crystal  space group  theory  remark  ΔEf [eV/atom]  lab value
VZn3Cu2  P4/mmm  PET-MAD-S 1.6 (machine-learned potential)  -  -0.09  -
HfTaPtSe₆  P3m1  PBEsol  doubtful: it includes the strain energy of another functional's geometry  -0.81  -
NbRuIrMo  Pmmm  PBEsol  -  -0.23  -
YSF (yttrium fluorosulfide)  P4/nmm  TPSS  doubtful: it includes the strain energy of another functional's geometry  -2.72  -
LaAuS2  R-3m  HSE06  doubtful: it includes the strain energy of another functional's geometry  -1.52  -
In₇PAs₄Sb₂  R3m  MS1  doubtful: it includes the strain energy of another functional's geometry  -0.19  -
Sc₃InBN₅  Imm2  PBEsol  -  -0.83  -
cadmium silicon phosphide chalcopyrite  -  r2SCAN  -  -0.28  formation enthalpy -108.8 kJ/mol
SnTiO₃  P2₁/m  optB88-vdW  doubtful: it includes the strain energy of another functional's geometry  -2.59  -
CdHgZnTe₃  Imm2  WC  -  -0.30  -
Sn₃Pb₅  P-43m  SG4  -  0.27  -
Pt₂NiGe  Fmmm  PBEsol  -  -0.37  -